Simulation summary

| crystal | space group | case | method | remark | result |
|---|---|---|---|---|---|
| Hf3ZrAs4O2 | Amm2 | - | PBEsol | - | DOS within ~0.2 eV of E_F 0.156 states/eV per atom |
| rutile-type RuO2 | - | -0.5% biaxial strain in the (110) plane | SCAN | - | DOS within ~0.2 eV of E_F 0.485 states/eV per atom |
| V5CuC2 | Immm | on the lattice of V5AuC2 | PBEsol | - | DOS within ~0.2 eV of E_F 0.788 states/eV per atom |
| NbRh4Al | F-43m | - | HSE06 | - | DOS within ~0.2 eV of E_F 0.558 states/eV per atom; shear modulus (VRH average) 76.77 GPa; E_Hill 208.0 GPa; elastic stiffness coefficient c11 331.1 GPa; elastic stiffness coefficient c12 192.6 GPa; elastic stiffness coefficient c44 82.24 GPa |
| VSe2 | R3m | at 0.5 GPa | rev-vdW-DF2 | - | DOS within ~0.2 eV of E_F 0.506 states/eV per atom; average v_F 2.042 10⁵ m/s; near-E_F spin polarization -42.47 %; largest on-site spin moment 0.800 Bohr magnetons |
| Ti4InSn | P-6m2 | - | LAK | - | DOS within ~0.2 eV of E_F 0.894 states/eV per atom |
| PdPtFeTe6 | P312 | - | HSE06 | - | DOS within ~0.2 eV of E_F 0.362 states/eV per atom; largest on-site spin moment 0.013 Bohr magnetons |
| theta-Al2Cu | I4/mcm | - | PBEsol | - | DOS within ~0.2 eV of E_F 0.342 states/eV per atom |
| Zr3Pd2NiAl3 | P-62m | +1% uniaxial strain along [11-20], other dimensions held | TASK | - | DOS within ~0.2 eV of E_F 0.319 states/eV per atom |
| CoAl7 | Fm-3m | - | r²SCAN | - | DOS within ~0.2 eV of E_F 0.470 states/eV per atom |
| YSc2SiC | P4/mmm | - | PBEsol | - | DOS within ~0.2 eV of E_F 0.448 states/eV per atom; shear modulus (VRH average) 81.63 GPa; E_Hill 194.8 GPa; elastic stiffness coefficient c11 250.6 GPa; elastic stiffness coefficient c12 44.61 GPa; elastic stiffness coefficient c13 31.43 GPa |
| NbRuCoTi | F-43m | - | MS-PBEl | not the ground state | DOS within ~0.2 eV of E_F 0.516 states/eV per atom; average v_F 3.622 10⁵ m/s; near-E_F spin polarization 29.98 %; largest on-site spin moment 1.516 Bohr magnetons |
| Pt4NiCu3 | P4/mmm | +1.5% uniaxial strain along [100] | r²SCAN | - | DOS within ~0.2 eV of E_F 0.638 states/eV per atom; near-E_F spin polarization -32.69 %; largest on-site spin moment 1.115 Bohr magnetons; E_strained − E_unstrained 1.174 meV per atom; longitudinal stress in uniaxial tension (+) or compression (−) 2.132 GPa |
| Mg6Pd2AlGa | Pmm2 | +1% uniaxial strain along [010], other dimensions held | PBEsol | - | DOS within ~0.2 eV of E_F 0.362 states/eV per atom; longitudinal stress in uniaxial tension (+) or compression (−) 0.981 GPa |
| PbSi7C2 | Cm | - | r2SCAN-L | - | DOS within ~0.2 eV of E_F 0.047 states/eV per atom |
| Zn2InBi2 | I4/mmm | - | r2SCAN-L | - | DOS within ~0.2 eV of E_F 0.343 states/eV per atom |
| gamma-TiAl | P4/mmm | - | MS2 | - | DOS within ~0.2 eV of E_F 0.814 states/eV per atom; average v_F 3.963 10⁵ m/s |
| Ti2TaSn | P42/mmc | -1% biaxial strain in the (001) plane | PBEsol | - | DOS within ~0.2 eV of E_F 1.619 states/eV per atom; E_strained − E_unstrained 3.152 meV per atom; average of the two in-plane principal stresses (tension taken as positive) -2.956 GPa |
| LiGa6Al | P4/mmm | at 10 GPa | PBEsol | - | DOS within ~0.2 eV of E_F 0.313 states/eV per atom |
| LuCuO3 | R-3c | - | r²SCAN | - | DOS within ~0.2 eV of E_F 0.229 states/eV per atom |
| YbCu2 | Fd-3m | on the lattice of YbPt2 | PBEsol | doubtful: two programs disagree under PBEsol | DOS within ~0.2 eV of E_F 0.697 states/eV per atom |
| Sr2InBi5 | Cmmm | - | rMS-RPBEl | - | DOS within ~0.2 eV of E_F 0.619 states/eV per atom |
| MgCoCuZn | Pmmm | - | r²SCAN | doubtful: a missing or small moment may come from starting with too little spin, or none | DOS within ~0.2 eV of E_F 0.502 states/eV per atom; average v_F 3.547 10⁵ m/s |
| NiRhAl2 | Imm2 | - | PBEsol | - | DOS within ~0.2 eV of E_F 0.548 states/eV per atom; average v_F 4.375 10⁵ m/s |
| La6Co2Ni | P-31m | - | SOGGA | - | DOS within ~0.2 eV of E_F 1.059 states/eV per atom |
| Ti4TaC5 | I4/m | - | LDA | - | DOS within ~0.2 eV of E_F 0.224 states/eV per atom |
| Mo3Cr2 | P4/mmm | - | LDA | - | DOS within ~0.2 eV of E_F 0.642 states/eV per atom |
| Hf3Ga2 | P4/mbm | - | HSE03 | - | DOS within ~0.2 eV of E_F 0.906 states/eV per atom |
| ZrIrNiSn | R3m | - | HSE06 | - | DOS within ~0.2 eV of E_F 0.558 states/eV per atom; average v_F 4.465 10⁵ m/s |
| NbW8 | I4/mmm | - | rev-vdW-DF2 | - | DOS within ~0.2 eV of E_F 0.431 states/eV per atom |
| Zr2PbP | P63/mmc | -0.5% biaxial strain in the (10-10) plane | r²SCAN | doubtful: the average over energy may be far from the value at the Fermi level itself, and can even change the other way | DOS within ~0.2 eV of E_F 0.725 states/eV per atom |
| L12 Pt3Al | - | -1.6% biaxial strain in the (110) plane | r²SCAN | - | DOS within ~0.2 eV of E_F 0.629 states/eV per atom; average v_F 4.076 10⁵ m/s; E_strained − E_unstrained 10.10 meV per atom; average of the two in-plane principal stresses (tension taken as positive) -6.841 GPa |